the (110) YScAgZn surface (space group #216) (t_film = 9.8 Å) was studied in r²SCAN, where its mean NN distance equals 2.878 angstrom, its film thickness (nucleus to nucleus) equals 7.794 angstrom and its smallest interatomic separation equals 2.846 angstrom. Within MACE-MPA-0 (machine-learned potential), Zr5TiN6 (space group #174) is found to have a ΔH_f of -1.39 eV atom⁻¹. The Pd_Al defect in aluminium diboride (space group #191) (1 out of 24) was studied in WC (remark: doubtful: it includes the strain energy of another functional's geometry), where its ΔE_sub equals 0.55 eV. the (10-10) Ca3Sn surface (space group #176) (t_film = 12.4 Å) was studied in HSEsol, where its electronic density of states near the Fermi level (within about 0.2 eV) equals 0.322 states/eV per atom.